Calculated properties

compound & system & functional & remark & result \\
\hline
Mo-doped (21$\bar{3}$1) twin boundary in hcp Ru & substituted for Ru, areal solute concentration 1.07 atoms/nm² & r2SCAN + Landauer transport & this method missed its lab check on pure metals' clean boundaries; may not be converged & specific resistance added to the clean boundary's 0.019 fΩ m²; specific resistance 0.786 fΩ m²; mean electron reflection probability 54.4 %; Landauer conductance per area 0.6920 ×10¹⁵ S/m² \\
gamma-Rh$_2$Zn$_{11}$ & - & RPBE//rev-vdW-DF2 & not checked against measurements & harmonic free energy of formation at 200 °C -0.226 eV/atom; harmonic free energy of formation at 300 °C -0.224 eV/atom; harmonic free energy of formation at 400 °C -0.221 eV/atom \\
amorphous multicomponent oxide with In, Ga and Zn cations in a mole ratio of 4:1:1 & In atom (bonded to 5 O; 2.52 Å from the defect) at interstitial H (charge -1; as a hydroxyl; nearest metals Zn at 2.3 Å, Ga at 2.5 Å, In at 2.5 Å, Zn at 2.7 Å and Ga at 2.8 Å) & r²SCAN & not checked against measurements; a learned potential made the glass; it may ionize in a larger cell; metals trap two of the electrons, and in HSE06 such forms are almost never as stable as charge +1; without the cell's charged background, about 0.2 eV higher per unit of positive charge; with the core hole its sign may differ & initial-state In 1s binding-energy shift (relative to its element's mean in the defect-free film) 0.18 eV; initial-state In 1s binding-energy shift (relative to the same atom without the defect) -0.07 eV \\
AlMe2Cl adsorbed on GaAs(100)-(2×2), ending in As dimers with one H each & molecular adsorption, coverage 0.78 nm⁻² & rev-vdW-DF2//r2SCAN+rVV10 & not checked against measurements; counts from the monomer, though the vapour can be largely dimers & adsorption energy (negative if bound) -0.97 eV \\
Cl substituting for Si at the (110) twin boundary in MnP-type NiSi & 1.47 solute atoms per nm² & GGA-PBEsol & not checked against measurements & segregation energy from the same sort of site in bulk NiSi (negative if bound) (most stable site) -0.41 eV \\
adsorbed C$_2$H$_4$ on Al-terminated θ-CuAl$_2$(001) & - & detailed balance with unit sticking on optB88-vdW//rev-vdW-DF2 & the same calculation in rev-vdW-DF2 missed its lab check on binding energies & log10 of the desorption rate constant in s⁻¹ (200 °C) 4.0; log10 of the desorption rate constant in s⁻¹ (300 °C) 6.2; log10 of the desorption rate constant in s⁻¹ (400 °C) 7.7 \\
trivalent silicon defect bonded to three oxygen atoms near the SiO$_2$/Si(001) interface in model 2 & 2.6 Å into the amorphous SiO2 from interface 1, total charge +1, reaction: Si-H + H on an anion → bare Si + H2 & r²SCAN & one path at one site in one model; the reactants have a lower arrangement; the same calculation in HSE06 missed its lab check & forward barrier 0.95 eV; reaction energy (final less initial state) 0.72 eV \\
SnH$_4$ adsorbed on the clean Cu(111) surface & coverage 1.14 per nm², reacted: split into SnH2 (on Cu) and 2 × H (on Cu), 2 Sn-H bonds opened & r2SCAN+rVV10 & - & nonlocal dispersion term of the adsorption energy -0.34 eV \\